Formula	Symmetry	System	Theory	∫(ρ↑ − ρ↓) dV over the atom's Voronoi cell [electrons]
diamond cubic Si	Fd-3m	Al on Si's site next to interstitial Fe, charge +1, spin 2, about Cs symmetry, nucleus: Si with 4 Si at 2.34 to 2.36 Å, 4.81 Å from the atom with the most spin, mean of 2 alike	r2SCAN on HSE06 geometries	0.036